Crystal & Symmetry & Method & Enthalpy of formation [eV atom⁻¹] \\
\hline
MoReSTe$_3$ & P3m1 & r2SCAN+rVV10 & -0.2 \\
Mg$_5$In & R32 & PW91 & 0.0 \\
TiMn$_3$P$_4$O$_{16}$ & Pm & PBE+U & -2.6 \\
CuZn5O6 & P3m1 & PBE & -1.3 \\